First-principles data

orthorhombic BiMnO$_{3}$, (100) slab, thickness t = 11.2 Å by r2SCAN -> magnetic moment 0.80 μB per atom
MoMnGaC (P$\bar{3}$m1), (11$\bar{2}$0) slab, thickness t = 7.4 Å by HSE06 -> magnetic moment 0.83 μB per atom
Fe2NiAs (I-4), (110) surface, 12.9 Å film by PBEsol -> magnetic moment 1.13 μB per atom
Ni$_{3}$Fe (P4/mmm), (110) slab, thickness t = 3.5 Å by HSE12s -> magnetic moment 1.51 μB per atom